Computed values

At the TPSS level, Hf1 O3 Zn1 (space group R3c, #161) shows a cell volume per atom of 12 Å³ per atom.

According to HSE06, ZnO (space group P4/mmm) (+1.2% biaxial strain in the (001) plane) (remark: doubtful: the step to a band edge, which was taken from another method's bands, may not hold here) has a calculated VBM–CBM gap of 1.1 eV. In experiments on unstrained ZnO (adamantine, P63mc), the band gap is 3.3 eV (300 K).

At the r2SCAN level, a freestanding sheet of S3 Se1 Zr2 (+0.8% in-plane biaxial strain) shows an average nearest-neighbor distance ⟨d$_{NN}$⟩ of 2.571 Å, a geometric thickness (center to center of the outermost atoms) of 3.221 Å, a shortest Se–neighbor distance in the first coordination shell of 2.678 Å and a longest center-to-vertex distance in the Se coordination polyhedron of 2.760 Å.

At the rigid-ion Morse (force field) level, Ge1 Mg2 O6 Sn1 (space group R3, #146) shows a bulk elastic modulus of 203 GPa.

According to HSE06, nickel(II) oxide (space group Fm$\bar{3}$m, #225) (remark: not the ground state) has a largest local spin magnetic moment μ$_{spin}$ of 1.736 μB. As measured, it has an ordered moment of 1.81 μB (single crystal, for Ni, form factor extrapolated to Q = 0, neutron diffraction).

At the MACE-MPA-0 (machine-learned potential) level, Fe2 Mn1 Ni9 (space group Cmmm, #65) (under 3 GPa) shows a cell volume per atom of 11 Å³ per atom.

At the PBEsol level, Cs2CdZnO3 (space group Pc) (+3% biaxial strain in the (100) plane, other dimensions held) shows a calculated lowest direct bandgap of 0.764 eV.

At the PBEsol+U level, BaPbTi2O6 (space group P4mm) shows a calculated VBM–CBM gap of 2.0 eV.